Simulation summary

With DFT (PBE), we obtain for ZrNb5Sn2 in P-4m2 a shear elastic modulus of 27 GPa and a modulus of elasticity in tension of 76 GPa.